Calculated properties

| Compound | Space group | Theory | Calculated widest DOS gap near the Fermi level E_F [eV] | Calculated highest occupied to lowest unoccupied eigenvalue gap [eV] |
|---|---|---|---|---|
| GaLi5S4 | P21/m | HSE06 | 3.931 | 3.931 |